formula & case & method & remark & log10 of the unblocked reaction probability per gas-surface encounter at 300 °C (no blocking by the layer) \\
\hline
reaction AlH(CH3)2* → Al(CH3)2* + H* on Al-terminated γ-TiAl(110) precovered with 3.7 CH3CH(CH3)O per nm² & surface cell area 1.37 nm² & harmonic transition-state theory on r²SCAN+rVV10//rev-vdW-DF2 & the same calculation in rev-vdW-DF2 missed its lab check on clean surfaces' barriers; the layer rearranges into a higher form than its reference, and a lower one may exist; the search may have missed a lower arrangement of the layer; the barrier may be far too high, as the top wasn't joined to the reactant; any barrier to entering the layer is left out; no saddle, as the path falls straight to the products; the slab's lower magnetic state isn't used; further bonds break past the saddle & 0.0 \\
SiH$_{2}$Cl$_{2}$* → SiHCl$_{2}$* + H* on CoSi(100) (Co/Si-terminated) with 3.2 nm⁻² of preadsorbed N,N'-dimethylacetamidinate & 1.56 nm² cell, Me-amd: N,N'-dimethylacetamidinate & harmonic transition-state theory on RPBE//rev-vdW-DF2 & the layer has a lower arrangement that the search missed; any barrier to entering the layer is left out; only an estimate, as no saddle converged & -17.1 \\